1. Ni4MnGe in #12: HSE06 net magnetic moment 1.04 μB/atom